First-principles data

We ran PBE0-D3(BJ)//ωB97X-D3(BJ) on the abstraction reaction B(CH3)3 + O → B(CH2)(CH3)2 + OH in the gas phase and found that its ΔH_rxn at 298 K is -33.2 kJ mol⁻¹.

We ran r²SCAN on a Zn atom (bonded to 6 O; 3.74 Å from the defect) at an O vacancy with one H 2.3 Å away (charge -1; as H on metal; the missing O was bonded to 1 In and 3 Zn; the metals nearest to the vacant site are In at 1.9 Å, Zn at 2.0 Å, Zn at 2.2 Å, Zn at 2.2 Å and In at 3.0 Å) in amorphous InZnO_x (In/Zn = 1/1) (remark: such values missed their lab check; a learned potential made the glass; it may ionize in a larger cell; metals trap two of the electrons, and in HSE06 such forms are almost never as stable as charge +1) and found that its QCC C_Q for Zn-67 is 10.8 MHz and its electric field gradient asymmetry parameter is 0.49.

When [Au(NO3)2(H2O)2]+ in aqueous media (square planar, singlet, ligand bound by 2 O; ligand, in any protonation state: nitrate) is calculated with ωB97M-V/SMD//B3LYP-D4 with no outer waters, the intrinsic atomic orbital (IAO) charge of the Au atom is 1.55 e, the mean IAO partial charge per coordinated NO3 is -0.55 e, the ⟨q_IAO⟩ of the H₂O ligands is 0.28 e and the q_IAO(most positive H) is 0.474 e.

We ran RPBE//rev-vdW-DF2 on the elementary step Ru(acac)2(CO)2(ads) → Ru(acac)(CO)2(ads) + acac(ads) on O-precovered Ru(10-15) (5.9 O/nm²) (1.69 nm² cell, acac: acetylacetonate) (remark: the layer rearranges into a higher form than its reference, and a lower one may exist; the search may have missed a lower arrangement of the layer; the clean surface was searched harder than the layer; DFT didn't follow the whole path; the clean surface's value is doubtful; it binds differently on the clean surface) and found that its ΔEa,app (covered − clean), with gas-phase reference states is 2.45 eV.

We ran GGA-PBEsol on B at the Σ13 (320)[001] symmetric tilt grain boundary in fcc Cu (one solute atom per 0.69 nm²) (remark: the same calculation in r2SCAN missed its lab check) and found that its segregation energy at the most stable site, relative to an interstitial site in bulk Cu (negative = favorable segregation) is -1.64 eV.

We ran r2SCAN+rVV10 on a neutral Te atom on Ge's site in H-passivated Ge(111) (cell cross-section 1.25 nm² parallel to the surface) (remark: includes a rearrangement of the surface) and found that its mean Te–host bond distance with Te in the 2nd atomic layer is 2.70 Å and its mean Te–host bond distance with Te in the 3rd atomic layer is 2.68 Å.

When a near-interface Si dangling-bond defect backed by one Si and two O in SiO2 on Si(111) (1.4 Å into the amorphous SiO2 from interface 1, total charge 0, reaction: Si-H + H2O → Si-OH + H2) is calculated with HISS + transition-state theory with a kT/h prefactor (remark: one path at one site in one model; not checked against measurements), the log10 kf (kf in s⁻¹, ZPE-corrected) at 125 °C is -7.6, the log10 kf (kf in s⁻¹, ZPE-corrected) at 400 °C is 1.0, the log10 of the ZPE-corrected reverse rate constant in s⁻¹ at 125 °C is -16.0 and the log10 of the ZPE-corrected reverse rate constant in s⁻¹ at 400 °C is -4.0.

When the zinc-blende phase of Al0.75Sc0.25N in which silicon substitutes for 2.08% of the cations and carbon for 2.08% of the anions (unstressed, disorder represented by a single Al35Sc12SiCN47 quasirandom cell) is calculated with HSE06 on r2SCAN+rVV10 geometries (remark: this method missed its lab check), the theoretical band gap (counting any defect levels) is 3.41 eV.

When the aqueous conversion of [Cu(C3H4N2)2(OH)(H2O)2]⁺ (square pyramidal, doublet, ligand bound by 2 ring N, protonated at ring N ×2) to [Cu(C3H4N2)2(OH)(H2O)]⁺ (square planar, doublet, ligand bound by 2 ring N, protonated at ring N ×2) (balanced by liquid water; ligand, in any protonation state: imidazole) is calculated with ωB97M-V/SMD//B3LYP-D4 with no outer waters (remark: not checked against measurements), the standard Gibbs energy change at 25 °C is 2.2 kJ mol⁻¹.

When the second transition state in the aqueous cleavage of the Si-O bond of Si(OH)3-OSi(NH2)3 (a cluster model of silicon oxynitride) by water (3 further explicit waters, in pure water, associative path; at this point: 2 H transfers) is calculated with ωB97M-V/SMD//B3LYP-D4, the Wiberg bond index of the Si–O bond to the leaving group is 0.64, the intrinsic atomic orbital (IAO) charge on the Si center is 1.87 e and the IAO partial charge of the leaving oxygen atom is -1.02 e.

We ran r²SCAN on a substrate-free layer, 1.08 nm thick, parallel to the (0001) plane of Os (P63/mmc, hexagonal) (slab of 5 atomic layers, ordered Cl adlayer (7.7 atoms/nm²) on the top surface, 300 K, transport along [1-100]) (remark: not checked against measurements; the adsorbed atoms are so close that they probably repel and overlap) and found that its G_ball/W (ΔEF = -0.2 eV) is 15.7 G₀/nm, its G_ball/W (ΔEF = -0.1 eV) is 17.0 G₀/nm, its G_ball/W (ΔEF = +0.1 eV) is 17.4 G₀/nm and its G_ball/W (ΔEF = +0.2 eV) is 18.1 G₀/nm.

When a Hf atom (bonded to 5 O at 1.89 to 2.19 Å; 2.8 Å into the amorphous HfO2 from the SiO2/HfO2 interface nearest the channel's lower face) in a stack of HfO2/SiO2/Si0.75Ge0.25(001) (channel strained to Si) is calculated with PBEsol ΔSCF on HSE06 geometries (remark: atoms' shifts narrowly missed their lab check; one small model of the interface; the alloy is an ordered stand-in; a final state kept from drawing electrons into an empty level; the frozen core made Hf's shifts 21% too large in test molecules), the EB − ⟨EB⟩ for Hf 4f (average taken inside the amorphous HfO2) is -0.05 eV, the initial-state component of the hafnium 4f chemical shift from the mean peak position inside the amorphous HfO2 is -0.17 eV and the ΔBE(Hf 4f) from final-state screening (vs. a-HfO2 interior average) is 0.12 eV.

We ran r2SCAN+rVV10 on atomic N adsorbed on fluorinated monoclinic ZrO2(001), with 7.5 bridging F per nm² (surface coverage 0.93 /nm²) (remark: a bond of the surface opens) and found that its total Bader charge summed over the adsorbate atoms, net of nuclear charge is -0.52 e, its change in vacuum level on adsorption is 0.15 eV and its absolute value of the Hirshfeld magnetic moment on the adsorbate is 0.44 μB.

We ran r2SCAN ΔSCF on r2SCAN+rVV10 geometries on an N atom (in C8H19MoN2S; bonded to C and Mo; one of 2 alike) of the adsorbed product of the step O-Mo(NtBu)2(NMe2)* + H2S → O-Mo(NtBu)2(SH)* + HNMe2 (earlier: Mo(NtBu)2(NMe2)2 binds at O-H and loses NMe2 as HNMe2) on OH-terminated α-cristobalite SiO2(101) bearing 4.9 single Si–OH groups per square nanometer (at a coverage of 0.61/nm²) (remark: not checked against measurements; the product may have lower forms) and found that its core-level N 1s binding-energy shift (relative to N bonded to C and Mo in gaseous Mo(NtBu)2(NMe2)2) is 0.91 eV, its initial-state part of the N 1s shift (relative to N bonded to C and Mo in gaseous Mo(NtBu)2(NMe2)2) is 1.33 eV and its final-state (screening) part of the N 1s shift (relative to N bonded to C and Mo in gaseous Mo(NtBu)2(NMe2)2) is -0.42 eV.

We ran r2SCAN+rVV10 on initially bare α-Al2O3(0001), after replacing 7.3 O per nm² by S (1.37 nm² cell) (remark: a rebuilt layer, which a real surface needn't reach; from a provisional projection) and found that its S-Al ICOHP (avg.), added S attached to 3 Al is -4.89 eV and its average S–Al ICOBI of added S atoms coordinated to 3 Al is 0.68.

We ran one-shot HSE06 on r2SCAN+rVV10 orbitals and geometries on a vacuum-separated Hf0.5Zr0.5O2 (111) slab containing 6 cation planes and constructed from the non-centrosymmetric orthorhombic structure (space group Pca2_1) (polarization parallel to c, Hf and Zr on alternate planes, 1×2 cell, 2 × (OH⁻ added at the polarization's positive face, H⁺ added at its negative face), 2 Y substituting Hf and 1 O vacancy per 91 Å² cell, dopants in the outermost cation layer at the polarization's negative face) (remark: not checked against measurements; includes a lasting rearrangement of the host; sensitive to the arrangement of H; the k-mesh can miss a band edge) and found that its ionisation energy EI on the P+ side is 7.35 eV, its ionization potential of the negatively polarized surface is 6.19 eV, its χ (P⁺ surface) is 2.19 eV, its electron affinity (negative polarization face) is 1.03 eV and its theoretical band gap (counting any surface states) is 5.16 eV.

When the vapor-phase reaction CpRu(CO)2Et + BCl3 ⟶ CpRu(CO)2Cl + BCl2CH2CH3 is calculated with PW6B95-D3(BJ)//ωB97X-D3(BJ) (remark: not checked against measurements), the activation enthalpy ΔH‡ at 298 K for the singlet pathway from isolated reactants is 33.6 kJ mol⁻¹.

When the gas-phase dissociative ionization e⁻ + MnCp(C2H4)(CO)2 → Mn(C2H4)(CO)2 + Cp⁺ + 2 e⁻ is calculated with PBE0-D3(BJ)//ωB97X-D3(BJ) (remark: not checked against measurements; the double hybrid and the other functionals disagree), the 0 K thermochemical limit for the reaction is 11.61 eV.

When Au on Si's site next to interstitial Mn in diamond cubic Si (Fd-3m) (charge -1, spin 5/2, about C3v symmetry, nucleus: Si with 4 Si at 2.32 to 2.44 Å and 1 Mn at 2.50 Å, 2.5 Å from the atom with the most spin, mean of 3 alike) is calculated with HSE (remark: sensitive to the k-mesh; the isotropic part lacks core polarization), the ²⁹Si principal hyperfine coupling constant (smallest in magnitude) is 2.21 MHz, the intermediate-magnitude principal value of the ²⁹Si hyperfine tensor is 2.59 MHz and the ²⁹Si principal hyperfine coupling constant of largest magnitude is 5.43 MHz.

We ran HSE on a F–Sn defect pair (F(O)–Sn(Hf)) in baddeleyite-type HfO2 (charge 0, spin 1/2, on the O site with 3 Hf at a mean 2.08 Å, about C1 symmetry, nucleus: O with 3 Hf at 2.12 to 2.22 Å and 1 Sn at 2.32 Å, 2.32 Å from the atom with the most spin) (remark: this charge is never the stable one) and found that its ¹⁷O Fermi contact term is -49.8 MHz, its uniaxial hyperfine constant b of the oxygen-17 nucleus (A∥ = a + 2b) is -8.99 MHz, its ¹⁷O quadrupole coupling constant is -0.71 MHz, its asymmetry parameter η is 0.84, its N↑ − N↓ in the atom's Voronoi cell is 0.068 electrons and its net s-electron spin within the atom's projector augmented-wave sphere is 0.006 electrons.

When AlCl3 adsorbed on Al-terminated θ-CuAl2(001) precovered with 2.2 Me-amd per nm² (1.83 nm² cell, Me-amd: N,N'-dimethylacetamidinate) is calculated with r2SCAN+rVV10//rev-vdW-DF2 (remark: the same calculation in rev-vdW-DF2 missed its lab check on clean surfaces; the layer has a lower arrangement that the search missed; the clean surface's cell may differ in width), the ΔE_ads relative to the clean surface (positive = weaker adsorption) is -0.48 eV.

When gaseous AlHI (name: hydridoiodoaluminium) is calculated with binary-encounter-Bethe (BEB) theory on G0W0 levels//ωB97X-D3(BJ) (remark: not checked against measurements), the total ionization cross section at an incident electron energy of 10 eV is 0.324 Å², the total ionization cross section at an incident electron energy of 12 eV is 1.49 Å², the total ionization cross section at an incident electron energy of 15 eV is 3.49 Å², the total ionization cross section at an incident electron energy of 20 eV is 6.10 Å², the total ionization cross section at an incident electron energy of 30 eV is 8.79 Å² and the total ionization cross section at an incident electron energy of 50 eV is 9.89 Å².

When polar orthorhombic (Pca21) Hf0.25Zr0.75O2 with Gd on 6.25% of the cation sites and compensating vacancies on 1.56% of the O sites (stress-free, one quasi-random Zr23Hf7Gd2O63 cell, lowest unconstrained path found for polarization reversal in 32 formula units) is calculated with LDA (remark: not checked against measurements), the ferroelectric switching energy barrier is 28.7 meV per formula unit.

When N on O's site next to a vacancy of Ga in β-Ga2O3 (C2/m) (on the Ga site with 4 O neighbours at a mean 1.84 Å and the O site with 3 Ga neighbours at a mean 1.87 Å, net spin 1 μB at charge +1 and 2 μB at charge 0, in a metastable form at charge +1) is calculated with r²SCAN (remark: it has rearranged away from the named sites; the same atoms are lower as another defect; one charge is never the lowest (negative U); one vibration describes it poorly; from an extrapolated curve; such values missed their lab check), the Huang–Rhys factor for lattice relaxation after the charge-state change +1 → 0, evaluated in charge state 0 is 76.

We ran rev-vdW-DF2 on the Langmuir–Hinshelwood step H2* + F* → HF* + H* on the (211) surface of Ir precovered with 14.6 F per nm² (1.09 nm² of surface per periodic cell) (remark: the layer has a lower arrangement that the search missed; the layer rearranges into a higher form than its reference, and a lower one may exist) and found that its length of the breaking H-H bond at the TS is 1.01 Å, its length of the forming H-F bond in the transition state is 1.34 Å, its rigid-slab imaginary frequency at the first-order saddle point, given as a positive number is 846 cm-1, its net atomic Bader charges summed over the adsorbate in the transition state is -0.27 e and its ZPE correction to Ea,fwd is 0.03 eV.

When the reaction HCOOH* → HCOO* + H* on Mo(321) precovered with 6.3 Br per nm² (1.11 nm² cell) is calculated with r2SCAN+rVV10//rev-vdW-DF2 (remark: not checked against measurements), the energy change of the surface reaction, each species adsorbed on its own is -1.03 eV.

When vacancy-mediated Sc diffusion in NbSi2 (P6222, hexagonal) (Nb-substitutional, in a pair with V_Nb, rich limits at Δμi = 0 or zero vacancy formation energy, whichever is reached first, without other compounds) is calculated with r²SCAN (remark: this method missed its lab check; an upper bound; diffusion in real samples may be far faster), the activation energy of diffusion with equilibrium vacancies, Nb-rich is 8.58 eV and the activation energy of diffusion with equilibrium vacancies, Si-rich is 6.98 eV.

When an ordered monolayer of the carboxylic acid C12H22O2 (R-COOH → RCOO* + H*, R = undec-10-enyl, H* on a surface anion) on bare wurtzite ZnO(10-10) (3.98 molecules per nm², 2 per cell) is calculated with BEEF-vdW on rev-vdW-DF2 geometries (remark: this kind of calculation missed its lab check; such changes were mostly too negative), the work function change upon coating (vacuum level shift, no band bending) is -0.09 eV.

We ran HSE on a Ca–Zr defect pair (Ca(Al)–Zr(Al)) in AlN (charge +1, spin 1/2, about C1 symmetry, nucleus: Al with 4 N at 1.85 to 1.90 Å, 1.9 Å from the atom with the most spin, the higher in isotropic coupling's size of 2 such) (remark: the isotropic part lacks core polarization) and found that its ²⁷Al isotropic hyperfine coupling constant is -28.5 MHz and its ²⁷Al anisotropic hyperfine constant b (A∥ = a + 2b) is 0.83 MHz.

We ran HSE06-D3(BJ)//r2SCAN+rVV10 with a ωB97M-V cluster correction on the etch step H(g) → H (on the site's own Ge), with the surface's Ge-Ge parted (the first reaction of H• near the Ge-Ge back bond of (*Ge)(*GeF)GeF2; once the site has reacted with 1 F2) on Ge(110), with one F on each top Ge atom (1.36 nm² cell) (remark: not checked against measurements) and found that its energy of reaction, separated reactants to product is -1.52 eV.

When the first-order saddle point on the gas-phase ligand-exchange pathway from TaBr5 + BCl3 to TaBr4Cl + BBrCl2 (S = 0 pathway, step 2 of 2) is calculated with ωB97X-D3(BJ), the separation of the boron and bromine atoms between which the reaction forms a bond is 2.00 Å and the MBO of the B–Br bond that forms in the reaction is 1.01.

When a Si atom (bonded to 3 C at 1.82 to 1.84 Å; 2.1 Å from the defect's centre; 6.9 Å into the 4H-SiC from the interface) at a C vacancy (charge +2; 6.9 Å into the 4H-SiC from the interface) in a stack of 4H-SiC(11-20)/SiO2 interface structure is calculated with HSE06 ΔSCF (remark: atoms' shifts narrowly missed their lab check; one small model of the interface; the frozen core made Si's shifts 12% too large in test molecules), the Si 2p core-level shift (CLS) referenced to the average binding energy inside the 4H-SiC with the defect absent is 1.11 eV.